First-principles data

rhombohedral CaMgSc4S8 (space group R3m, #160) | r²SCAN | distance to the next valence band: 0.00 eV
monoclinic MgHg(SeO4)2 (space group C2/m, #12) | r²SCAN | distance to the next valence band: 0.11 eV
tetragonal FrNa2PS4 (space group I-42m, #121) | r2SCAN+rVV10 | distance to the next valence band: 0.00 eV
orthorhombic RaPb3Se4 (space group Cmmm, #65) | r2SCAN+rVV10 | distance to the next valence band: 0.56 eV
monoclinic CsAsS (space group C2/m, #12) | r2SCAN+rVV10 | distance to the next valence band: 0.02 eV
monoclinic K2Ag4S3 (space group C2/m, #12) | r²SCAN | distance to the next valence band: 0.20 eV
trigonal Ag6Br5F (space group P3m1, #156) | r2SCAN+rVV10 | distance to the next valence band: 0.00 eV
Ga2TeS2 (space group Cc) | r2SCAN+rVV10 | distance to the next valence band: 0.00 eV